Calculated properties

α-cristobalite SiO₂(101) surface with 4.9 single silanol groups per nm², band of the symmetric C-H stretch of CH3 bonded to C (6 modes per cell) at the reacting site after the step O-H* + Mo(NtBu)2(NMe2)2 → O-Mo(NtBu)2(NMe2)* + HNMe2, 1.6 nm² per periodic cell / r2SCAN+rVV10 (remark: not checked against measurements; the product may have lower forms) / infrared intensity (per cell, field normal to the surface): 41 km/mol
H/Si(110) (H-capped everywhere but the reacting site), band of the scissor of SiH2 bonded to Cl and Ge (one mode per cell) at the reacting site before the step SiH2Cl* → SiH* + HCl(g) (at two bonded surface atoms (Ge-SiH2Cl and Ge-H)), 1.3 nm² per periodic cell / DFT-PBEsol (remark: not checked against measurements) / infrared intensity (per cell, field normal to the surface): 2.6 km/mol